Simulation summary

MgVO₃ (space group Cmcm), (100) biaxial strain, ε = +0.8% by PET-OMat-S (machine-learned potential) (remark: without LO-TO splitting) → highest phonon wavenumber at q = 0 (without LO–TO splitting) 937 cm⁻¹
Mg₂LaTaO₆ (space group C2/m) by r2SCAN meta-GGA (remark: without LO-TO splitting) → highest phonon wavenumber at q = 0 (without LO–TO splitting) 810 cm⁻¹
LiTiCu4 (space group F-43m) by HSE06 hybrid DFT (remark: without LO-TO splitting) → highest phonon wavenumber at q = 0 (without LO–TO splitting) 350 cm⁻¹
Sn6SSe4Te (space group P3m1) by PET-OMat-S (machine-learned potential) (remark: without LO-TO splitting) → highest phonon wavenumber at q = 0 (without LO–TO splitting) 198 cm⁻¹
BeHg₃S₂Se₂ (space group Fmm2), (001) biaxial strain, ε = -2% by GGA-PBEsol (remark: without LO-TO splitting) → highest phonon wavenumber at q = 0 (without LO–TO splitting) 526 cm⁻¹
MgSn₃O₄ (space group Pmm2) by rVV10 (remark: without LO-TO splitting) → highest phonon wavenumber at q = 0 (without LO–TO splitting) 582 cm⁻¹
Pb3Si5Ge8 (space group R3m) by GGA-PBEsol (remark: without LO-TO splitting) → highest phonon wavenumber at q = 0 (without LO–TO splitting) 371 cm⁻¹
Lu₄Pd₃PtBi₄ (space group P-43m) by r2SCAN meta-GGA (remark: without LO-TO splitting) → highest phonon wavenumber at q = 0 (without LO–TO splitting) 148 cm⁻¹